Computed values

| compound | case | theory | remark | result |
|---|---|---|---|---|
| interstitially incorporated Rh in amorphous Ta75Si25 | initial guess: largest voids, structure relaxed, mean across sites | PBEsol on r2SCAN geometries | not checked against measurements; a learned potential made the glass | solution energy (against bulk Rh) -0.13 eV |
| the gas-phase reaction Ta(OH)3 → Ta(OH)2 + OH | - | CCSD(T)//PBE0-D3(BJ) | not checked against measurements; a ground state's spin is unsure | bond dissociation enthalpy at 298 K 517.5 kJ/mol |
| monoclinic zirconia | chlorine–vacancy complex (Cl_O–V_O), lowest-energy configuration for each charge state | HSE06 | its two charges lie on unlike sites or axes; not checked against measurements | transition level above valence band (+3/+2) 3.88 eV; pressure coefficient of the transition level's height above the valence band (+3/+2) -33 meV/GPa; pressure coefficient of the transition level's depth below the conduction band (+3/+2) 29 meV/GPa |
| gaseous [VF4]2 | - | PBE0-D3(BJ) | a ground state's spin is unsure | dipole moment 0.03 D; HOMO energy -9.18 eV; calculated HOMO-LUMO gap 4.25 eV; zero-point energy 54.4 kJ/mol; standard entropy at 298 K 472 J/(mol K); harmonic wavenumber of the strongest infrared band 825 cm-1 |